[LAK] Y₆Al₂O [Fm3̄m]: formation energy = -0.86 eV/atom
[DFT-PBEsol] BeMgGe₂As₄ [I4̄2m]: formation energy = -0.15 eV/atom
[DFT-PBEsol] B₂CTe [I4̄2d]: formation energy = 0.44 eV/atom
[WC] ordered Hg₀.₅Zn₀.₅Se₀.₇₅Te₀.₂₅ [C2] (remark: doubtful: it includes the strain energy of another functional's geometry): formation energy = -0.39 eV/atom
[DFT-r2SCAN] ordered Cd₀.₅Hg₀.₂₅Zn₀.₂₅Te [R3m]: formation energy = -0.46 eV/atom
[r²SCAN+SOC] ZrTi₂CdIn₂ [I4/mmm]: formation energy = -0.23 eV/atom
[DFT-HSE06] NaLiPdF₆ [P312] (remark: doubtful: it includes the strain energy of another functional's geometry): formation energy = -2.16 eV/atom
[rSCAN] HfVTi₂N₄ [Cmmm] (remark: doubtful: it includes the strain energy of another functional's geometry): formation energy = -1.78 eV/atom
[DFT-PBEsol] Mo₄Al₃Pt [Fmm2]: formation energy = -0.22 eV/atom
[rVV10] TiMo₃S₆Te₂ [P3m1]: formation energy = -0.81 eV/atom
[DFT-r2SCAN] ZrTa2AlC2 [P63mc]: formation energy = -0.75 eV/atom
[DFT (LDA)] ordered Hg₀.₂₅Cd₀.₇₅Se₀.₂₅Te₀.₇₅ [R3m] (remark: doubtful: it includes the strain energy of another functional's geometry): formation energy = -0.28 eV/atom
[DFT-PBEsol] ordered Mg₀.₂₅Cd₀.₇₅Te [I4̄2m]: formation energy = -0.49 eV/atom
[DFT-HSE06] CsK₃AuCl₃ [Pm3̄m]: formation energy = -1.57 eV/atom
[DFT (LDA)] Mg2Hg3S4Te [R3m] (remark: doubtful: it includes the strain energy of another functional's geometry): formation energy = -0.58 eV/atom
[DFT-PBEsol] K₂ZnGeCl₆ [R3]: formation energy = -1.40 eV/atom
[DFT (LDA)] Zn3Ga [I4/mmm]: formation energy = 0.05 eV/atom
[SevenNet-0 (machine-learned potential)] ordered Na₀.₅K₀.₅H [R3m]: formation energy = -0.15 eV/atom
[rVV10] LiRuSb₂O₆ [R3]: formation energy = -1.45 eV/atom
[DFT-PBEsol] NaErO₂ [I4₁/amd]: formation energy = -2.71 eV/atom
[DFT-r2SCAN] TaNb₃CN [Cm]: formation energy = -0.70 eV/atom
[optB88-vdW] WNi₂ [Immm] (remark: doubtful: it includes the strain energy of another functional's geometry): formation energy = -0.09 eV/atom
[DFT-r2SCAN] Sc₂S [P4/nmm]: formation energy = -1.43 eV/atom
[DFT (LDA)] RaPbSeO₆ [P312] (remark: doubtful: it includes the strain energy of another functional's geometry): formation energy = -1.60 eV/atom